First-principles data

Within transition-state theory on r2SCAN+rVV10 (no better than guessing on published processes), the initial uptake of tricarbonyl(2,3-dimethylbutadiene)ruthenium after the inhibitor acetic acid (100 Pa; a full layer wherever it stays) on bare Ru(0001) versus amorphous SiO2 with 4.1 OH per nm² (precursor at 10 Pa) (remark: this method missed its lab check on sticking probabilities; first steps on ideal surfaces, not a film's selectivity; one patch of a glass that a learned potential made; the slab has a lower form; this approach missed its lab check on selectivity; uptake on Ru(0001) is rough; uptake on SiO2 may be too high) is found to have a log10 of the relative uptake rate on Ru(0001) versus SiO₂ at 150 °C of -14.3 and a log10 of the relative uptake rate on Ru(0001) versus SiO₂ at 250 °C of -12.1.